Computed values

- Ti3Sn12S15P2Se13 (Cm), far pair: r2SCAN+D3(BJ) (remark: doubtful: the moment doesn't fit the electron count, so bands are partly filled on this k-mesh) net magnetic moment of the simulation cell (spin only) 0.750 Bohr magnetons, maximum spin magnetic moment on a single atom 0.124 Bohr magnetons
- silica (Pnnm), O-site N (site 1 of 3), with 6.25% nitrogen: optB88-vdW net magnetic moment of the simulation cell (spin only) 1 Bohr magnetons, maximum spin magnetic moment on a single atom 0.827 Bohr magnetons
- Bi₄Sb₂Se₃Te₆ (P3m1), neutral missing Bi atom (site 1 of 4), simulation box of 45 atoms: rVV10 (remark: doubtful: the moment doesn't fit the electron count, so bands are partly filled on this k-mesh) net magnetic moment of the simulation cell (spin only) 1.306 Bohr magnetons, maximum spin magnetic moment on a single atom 0.194 Bohr magnetons
- wurtzite ZnS (P63mc), Hf substituting for Zn, 1 in 18: vdW-DF2 (remark: doubtful: the moment doesn't fit the electron count, so bands are partly filled on this k-mesh) net magnetic moment of the simulation cell (spin only) 1.716 Bohr magnetons, maximum spin magnetic moment on a single atom 0.708 Bohr magnetons
- KTlCl₂ (R3̄m), neutral missing K atom, simulation box of 28 atoms: r2SCAN net magnetic moment of the simulation cell (spin only) 1 Bohr magnetons, maximum spin magnetic moment on a single atom 0.074 Bohr magnetons
- RuAgF₆ (P3̄1c), Ru-site Co, 1 of 6 replaced: r2SCAN+rVV10 net magnetic moment of the simulation cell (spin only) 17 Bohr magnetons, maximum spin magnetic moment on a single atom 1.799 Bohr magnetons
- Ruddlesden–Popper Ba₃Sn₂O₇, Sn-site vanadium, 1 of 4 replaced: r2SCAN+rVV10 net magnetic moment of the simulation cell (spin only) 1 Bohr magnetons, maximum spin magnetic moment on a single atom 0.832 Bohr magnetons
- rhombohedral barium bismuthate, Bi-site Mn (site 2 of 2), 1 of 6 replaced: r2SCAN+rVV10 (remark: doubtful: the moment doesn't fit the electron count, so bands are partly filled on this k-mesh) net magnetic moment of the simulation cell (spin only) 3.067 Bohr magnetons, maximum spin magnetic moment on a single atom 2.806 Bohr magnetons
- AsS₂ (P2₁), As-site Zn (site 3 of 4), 1 of 8 replaced: r2SCAN+D3(BJ) net magnetic moment of the simulation cell (spin only) 1 Bohr magnetons, maximum spin magnetic moment on a single atom 0.227 Bohr magnetons
- Na₂ScTlCl₆ (R3), neutral Cl self-interstitial, simulation box of 40 atoms: r2SCAN+rVV10 net magnetic moment of the simulation cell (spin only) 1 Bohr magnetons, maximum spin magnetic moment on a single atom 0.264 Bohr magnetons
- Mo₅S₃Se₇ (Cm), neutral missing Mo atom (site 5 of 5), simulation box of 45 atoms: r2SCAN+D3(BJ) (remark: doubtful: the moment doesn't fit the electron count, so bands are partly filled on this k-mesh) net magnetic moment of the simulation cell (spin only) 1 Bohr magnetons, maximum spin magnetic moment on a single atom 0.157 Bohr magnetons
- HfSSe (P1), As substituting for Se (site 1 of 5), 1 in 10: rVV10 (remark: doubtful) net magnetic moment of the simulation cell (spin only) 0.212 Bohr magnetons, maximum spin magnetic moment on a single atom 0.056 Bohr magnetons
- W₂SSe₂Te (P3m1), neutral missing W atom (next to 3 Se and 3 Te), simulation box of 24 atoms: rev-vdW-DF2 (remark: doubtful: the moment doesn't fit the electron count, so bands are partly filled on this k-mesh) net magnetic moment of the simulation cell (spin only) 0.741 Bohr magnetons, maximum spin magnetic moment on a single atom 0.106 Bohr magnetons
- SrTa₂V₂O₁₁ (Cm), Ta-site Re (site 2 of 2), 1 of 4 replaced: r2SCAN+rVV10 net magnetic moment of the simulation cell (spin only) 2 Bohr magnetons, maximum spin magnetic moment on a single atom 0.883 Bohr magnetons
- RbIn5S8 (C2/m), As substituting for S (site 2 of 4), 12.5% As: r2SCAN+rVV10 (remark: doubtful: the moment doesn't fit the electron count, so bands are partly filled on this k-mesh) net magnetic moment of the simulation cell (spin only) 0.714 Bohr magnetons, maximum spin magnetic moment on a single atom 0.301 Bohr magnetons
- CaAl₂Se₄ (Cccm), neutral Al self-interstitial, simulation box of 28 atoms: r2SCAN (remark: doubtful) net magnetic moment of the simulation cell (spin only) 0.500 Bohr magnetons, maximum spin magnetic moment on a single atom 0.174 Bohr magnetons
- Y₂SSe₂ (Cmcm), neutral missing S atom, simulation box of 30 atoms: optPBE-vdW (remark: doubtful: the moment doesn't fit the electron count, so bands are partly filled on this k-mesh) net magnetic moment of the simulation cell (spin only) 0.745 Bohr magnetons, maximum spin magnetic moment on a single atom 0.068 Bohr magnetons
- Al₆C₃N₂ (R3̄m), N-site Se, 1 of 8 replaced: optB88-vdW (remark: doubtful) net magnetic moment of the simulation cell (spin only) 0.125 Bohr magnetons, maximum spin magnetic moment on a single atom 0.003 Bohr magnetons
- CsAcSSe (R3m), neutral interstitial H, simulation box of 28 atoms: HSE06 (remark: doubtful) net magnetic moment of the simulation cell (spin only) 1 Bohr magnetons
- gamma-gallium selenide (R3m), Se-site Re (site 2 of 2), 1 of 14 replaced: BEEF-vdW net magnetic moment of the simulation cell (spin only) 3.001 Bohr magnetons
- juangodoyite Na₂CuC₂O₆ (P2₁/c), Na-site Ag, 1 of 8 replaced: PBEsol net magnetic moment of the simulation cell (spin only) 4 Bohr magnetons, maximum spin magnetic moment on a single atom 0.587 Bohr magnetons
- GeO2 (Pnma), In substituting for Ge, 1 in 8: PBEsol net magnetic moment of the simulation cell (spin only) 0.999 Bohr magnetons, maximum spin magnetic moment on a single atom 0.171 Bohr magnetons
- TlSe-type InGaTe2 (I4/mcm), Co substituting for Ga, 1 in 8: PBEsol (remark: doubtful: the moment doesn't fit the electron count, so bands are partly filled on this k-mesh) net magnetic moment of the simulation cell (spin only) 3.172 Bohr magnetons, maximum spin magnetic moment on a single atom 1.995 Bohr magnetons
- Ba₄NiSbO₈ (P2/m), Ba-site Sr (site 2 of 2), 1 of 8 replaced: r2SCAN net magnetic moment of the simulation cell (spin only) 2 Bohr magnetons, maximum spin magnetic moment on a single atom 1.002 Bohr magnetons